First-principles data

Within r²SCAN, the Sc-Cu-Zn compound Sc3CuZn3 (Imm2, No. 44) is found to have a volume of 17.9 Å³ per atom.
C10H22Cl4N2Pd (P2_1/c, No. 14) was studied in r²SCAN+rVV10, where its volume equals 9.7 Å³ per atom.
Within r²SCAN, La3Rh3Si2 (lanthanum rhodium silicide) (Pnma, No. 62) is found to have a volume of 21.8 Å³ per atom.
the Au-Bi compound Au3Bi (P6_3/mmc, No. 194) was studied in r²SCAN, where its volume equals 20.9 Å³ per atom.